First-principles data

Q: What does HSE06+D3 give for trigonal CoHfS3 (P-3m1, trigonal)?
A: The ΔE_f is -1.31 eV/atom.

Q: What does r²SCAN give for monoclinic YSc3O6 (P21/m, monoclinic)?
A: The ΔE_f is -3.82 eV/atom.